orthorhombic dimolybdenum carbide (101)/cubic rubidium hexachlorotellurate (111)
functional: r2SCAN+rVV10 with HSE06 band edges
remark: this method failed a lab check: a barrier's change between two metals on one substrate
n-type Schottky barrier: 1.14 eV
p-type Schottky barrier: 1.93 eV

orthorhombic scandium monosilicide (010)/cubic cadmium telluride (110)
functional: r2SCAN+rVV10 with HSE06 band edges
remark: this method failed a lab check: a barrier's change between two metals on one substrate
n-type Schottky barrier: 0.61 eV
p-type Schottky barrier: 0.68 eV

Sc5Si3 on Si(111), with segregated Ga
functional: r2SCAN with HSE06 band edges
remark: this method failed its lab check
n-type Schottky barrier: 0.16 eV
p-type Schottky barrier: 0.96 eV

lanthanum dihydride/3C-SiC(001) contact
functional: r2SCAN with HSE06 band edges
remark: this method failed its lab check
n-type Schottky barrier: 0.66 eV
p-type Schottky barrier: 1.57 eV

monolayer MoSi2N4 on ZrTe2
functional: r2SCAN+rVV10 with HSE06 band edges
remark: this method failed a lab check: a barrier's change between two contacts, against spectra
n-type Schottky barrier: 1.359 eV
p-type Schottky barrier: 1.018 eV

4H-SiC/a-Ga₀.₈La₀.₂O₁.₅ interface
functional: r2SCAN with hybrid band edges
remark: a learned potential made the glass; this method failed a lab check: barrier for electrons
conduction band offset (insulator relative to the semiconductor): -0.463 eV

K on α-Ga2O3(11-20)
functional: r2SCAN with HSE06 band edges
remark: this method failed its lab check
n-type Schottky barrier: 1.96 eV
p-type Schottky barrier: 2.66 eV

Ta2B on α-Ga2O3(0001)
functional: r2SCAN with HSE06 band edges
remark: this method failed its lab check
n-type Schottky barrier: 0.58 eV
p-type Schottky barrier: 4.04 eV

YRh2 on 4H-SiC(000-1)
functional: r2SCAN with HSE06 band edges
remark: this method failed its lab check
n-type Schottky barrier: 1.33 eV
p-type Schottky barrier: 1.80 eV

hexagonal niobium nitride (101̄0)/cubic cadmium selenide (110)
functional: r2SCAN+rVV10 with HSE06 band edges
remark: this method failed a lab check: a barrier's change between two metals on one substrate
n-type Schottky barrier: 0.70 eV
p-type Schottky barrier: 0.69 eV

Ge→C substitution at the NiGe(010)/Ge(001) junction interface, 2D concentration of 1.55×10¹⁴ atoms per cm²
functional: HSE06
remark: an idealized interface; the same calculation in r2SCAN failed its lab check
Schottky barrier height for electrons: 0.64 eV
hole barrier height: 0.11 eV

Au(111) on Ca-ended CaZrO3(010) (orthorhombic perovskite structure)
functional: r2SCAN+rVV10 with HSE06 band edges
n-type Schottky barrier: 2.94 eV